DFT results

r²SCAN run on NaSb(PO4)2 (space group C2/m) finished: mean atoms-in-molecules (AIM) basin volume for Na = 9.5 Å3, mean atoms-in-molecules (AIM) basin volume for Sb = 8.5 Å3, mean atoms-in-molecules (AIM) basin volume for P = 2.9 Å3, mean atoms-in-molecules (AIM) basin volume for O = 16.0 Å3
r²SCAN run on Ni7Pt5 (space group C2/m) finished: mean atoms-in-molecules (AIM) basin volume for Pt = 16.3 Å3
r²SCAN+rVV10 run on monoclinic CsBaCuBr4 (space group P21/m) finished: mean atoms-in-molecules (AIM) basin volume for Cs = 39.0 Å3, mean atoms-in-molecules (AIM) basin volume for Ba = 27.1 Å3, mean atoms-in-molecules (AIM) basin volume for Cu = 14.9 Å3, mean atoms-in-molecules (AIM) basin volume for Br = 37.4 Å3
r²SCAN run on rhombohedral Sc12MoC7 (space group R-3) finished: mean atoms-in-molecules (AIM) basin volume for Sc = 13.4 Å3, mean atoms-in-molecules (AIM) basin volume for Mo = 13.0 Å3, mean atoms-in-molecules (AIM) basin volume for C = 17.3 Å3